InGaZnO4 (amorphous, low density, 5.53 g/cm³), Ga atom (bonded to 4 O; 3.74 Å from the defect) at an O vacancy (charge +2; the missing O was bonded to 1 Ga and 2 Zn; nearest metals Zn at 2.2 Å, Ga at 2.3 Å, Zn at 2.5 Å, Zn at 3.1 Å and Ga at 3.7 Å) by LAK on r2SCAN geometries (remark: such values missed their lab check; a learned potential made the glass) -> ⁷¹Ga QCC (C_Q) 10.5 MHz
amorphous 4:1:1 indium-gallium-zinc oxide, Ga atom (bonded to 4 O; 2.24 Å from the defect) at interstitial H (charge -1; as H on metal; nearest metals Zn at 1.7 Å, In at 2.1 Å, Ga at 2.2 Å, In at 3.2 Å and In at 3.7 Å) by LAK on r2SCAN geometries (remark: such values missed their lab check; a learned potential made the glass; usually not the lowest form at this charge; includes a lasting rearrangement of the glass) -> ⁷¹Ga QCC (C_Q) -18.7 MHz